{"compound": "α-cristobalite SiO₂(101) with single silanols (one OH per surface Si) at 4.9 per nm²", "system": "reaction O-H* + GaEt3 → O-GaEt2* + C2H6 (first ligand exchange), cell cross-section 1.63 nm² parallel to the surface", "method": "ωB97M-V//r2SCAN+rVV10 with a CCSD(T) cluster correction", "remark": "not checked against measurements", "adsorption energy before reaction, E(adsorbed) − E(separated) [eV]": -1.00, "reaction energy from separated reactants to separated products [eV]": -1.51, "reaction energy to the adsorbed product state, referenced to the separated reactants, before desorption [eV]": -1.89, "desorption energy of the gas-phase product [eV]": 0.38}
{"compound": "low-density a-InGaZnO₄ model with ρ = 4.75 g·cm⁻³", "system": "In atom (bonded to 5 O at 2.04 to 2.23 Å), defect-free, melt-quenched sample 6", "method": "HSE06 on r2SCAN geometries", "remark": "such values missed their lab check, which had only other elements; a learned potential made the glass", "¹¹⁵In quadrupolar coupling constant C_Q [MHz]": -152}